First-principles data

| Crystal | Case | Functional | Remark | Solute segregation energy from its most stable site in bulk Ru to the most favourable segregation site (negative for exothermic segregation) [eV] |
|---|---|---|---|---|
| O-decorated (10-11)[1-210] symmetric tilt grain boundary in hcp Ru | areal solute density 1.52 atoms/nm² | r2SCAN meta-GGA | this method missed its lab check | -0.85 |